compound  case  method  remark  frozen-atom removal energy (to take neutral F far away with every atom frozen) [eV]
Si(100)-(2×1):H surface (one H per dimer atom) after substitution of F for H at 3.4 sites/nm²  recoil ejection of F from the surface, topmost F, bonded to 1 surface Si atom, initial velocity along the outward normal, 1.18 nm² supercell, T = 0 K  r2SCAN meta-GGA  this method missed its lab check on differences between elements' cohesive energies  5.80